Computed values

When splitting of CH3C(CH3)NCCH* into CH3C(CH3)N* + CHC* on the mixed cobalt/silicon-terminated CoSi(100) surface is calculated with optB88-vdW//rev-vdW-DF2 (remark: the same calculation in rev-vdW-DF2 missed its lab check; the barrier may be too low, as DFT didn't follow the whole path), the activation barrier from the adsorbed reactant is 0.77 eV and the energy of the transition state relative to the gas-phase reactant is -1.81 eV. When scission of surface-bound CH3C(CH2)O into surface-bound CH3CO and CH2 on Mo(110) is calculated with RPBE//rev-vdW-DF2, the activation barrier from the adsorbed reactant is 0.62 eV. We ran r2SCAN+rVV10//rev-vdW-DF2 on the reaction Ir(C2H4)(Cp)* → Ir(Cp)* + C2H4* on Ir(211) (remark: the same calculation in rev-vdW-DF2 missed its lab check) and found that its activation barrier from the adsorbed reactant is 0.33 eV. When bond cleavage in Ta(NH)F3* yielding Ta(NH)F2* + F* on ε-TaN(10-11) terminated by N atoms is calculated with r2SCAN+rVV10//rev-vdW-DF2 (remark: the same calculation in rev-vdW-DF2 missed its lab check; an earlier saddle may be higher), the activation barrier from the adsorbed reactant is 0.45 eV. We ran r2SCAN+rVV10//rev-vdW-DF2 on the reaction Mo(HCl)(NH)Cl* → Mo(NH)Cl* + HCl* on Mo/N-terminated β-Mo2N(001) (remark: the same calculation in rev-vdW-DF2 missed its lab check; only an estimate, as no saddle converged) and found that its activation barrier from the adsorbed reactant is 0.03 eV. When the reaction AlH(N(CH3)3)* → AlH* + N(CH3)3* on Al/Ni-terminated NiAl(110) is calculated with r2SCAN+rVV10//rev-vdW-DF2 (remark: the same calculation in rev-vdW-DF2 missed its lab check), the activation barrier from the adsorbed reactant is 0.76 eV. We ran rev-vdW-DF2 on the reaction TiCpCl3* → Ti(cyclo[CCHCHCHCH])Cl3* + H* on Si-terminated C54-TiSi2(111) precovered with 7.3 CH3 per nm² (supercell area of 1.36 nm²) (remark: this method missed its lab check on clean surfaces' barriers; the surface itself rearranges; the layer rearranges into a lower form than its reference; counts from the reactant's rearranged layer; the top may be too high, as its layer is in a higher form than the reactant's; may include a further rebuilding of the surface) and found that its activation barrier from the adsorbed reactant is 2.25 eV. We ran r2SCAN+rVV10//rev-vdW-DF2 on the surface dissociation step Al(C2H5)F* + * → Al(C2H5)* + F* on Al/Co-terminated CoAl(110) (remark: the same calculation in rev-vdW-DF2 missed its lab check; the slab's lower magnetic state isn't used) and found that its activation barrier from the adsorbed reactant is 0.54 eV. We ran RPBE//rev-vdW-DF2 on CH2N_ads → CH2_ads + N_ads on aluminum-terminated Al3Ta(110) and found that its activation barrier from the adsorbed reactant is 1.23 eV. We ran RPBE//rev-vdW-DF2 on C–C bond scission (C2* → 2 C*) on the Ni–Si-terminated (111) surface of NiSi and found that its activation barrier from the adsorbed reactant is 1.99 eV. We ran r2SCAN+rVV10//rev-vdW-DF2 on the elementary step CH3NH* → CH2NH* + H* on the Ni-terminated (100) surface of δ-Ni2Si (axes b < a < c) (remark: the same calculation in rev-vdW-DF2 missed its lab check) and found that its activation barrier from the adsorbed reactant is 0.89 eV. When Cl atom transfer from adsorbed SiBr2Cl to the Si-terminated (112) surface of tetragonal MoSi2, leaving SiBr2* is calculated with RPBE//rev-vdW-DF2 (remark: the saddle has no imaginary mode on a rigid slab), the activation barrier from the adsorbed reactant is 0.54 eV.